Simulation summary

r2SCAN run on K₃(B₁₂H₁₂)I in R-3m finished: G-modulus = 9.6 GPa, modulus of elasticity = 24.1 GPa, Poisson's ratio = 0.25, crystal density = 1.91 g/cc, incompressibility K = 16.3 GPa, universal elastic anisotropy index = 0.75